Calculated properties

Crystal  Case  Theory  Remark  Energy of molecular adsorption, with negative values meaning bound [eV]
OH-terminated amorphous SiO2 (4.1 OH nm⁻²)  Si2Cl6 adsorbed on a full inhibitor layer of (dimethylamino)trimethylsilane (bound by SiMe3(NMe2) + H* → SiC3H9* + C2H7N; 2.8 per nm²), less one molecule per cell,, 1.45 nm² cell  r2SCAN+rVV10  not checked against measurements; one patch of a glass that a learned potential made; the slab has a lower form  -0.57
Ru(0001) (clean surface)  tetraisopropoxohafnium adsorbed on a full inhibitor layer of (dimethylamino)trimethylsilane (bound by SiMe3(NMe2) → SiC5H14N* + ½ H2; 1.9 per nm²), less one molecule per cell,, 1.57 nm² cell  rev-vdW-DF2//r2SCAN+rVV10  not checked against measurements  -1.57
amorphous Si3N4 with surface densities of 4.3 NH2 and 4.3 NH per nm²  (ethylcyclopentadienyl)(pyrrolyl)ruthenium adsorbed on a full inhibitor layer of acetylacetone (enol) (bound by Hacac + NH2* → C5H7O2* + NH3; 3.4 per nm²), 1.16 nm² cell  r2SCAN+rVV10  not checked against measurements; one patch of a glass that a learned potential made; the slab has a lower form  -0.73
bare W(110)  MoO2Cl2 adsorbed on a full inhibitor layer of acetylacetone (enol) (bound by Hacac → C5H7O2* + ½ H2; 2.7 per nm²), 1.48 nm² cell  optB88-vdW//r2SCAN+rVV10  not checked against measurements; it binds more strongly between the inhibitors  -0.68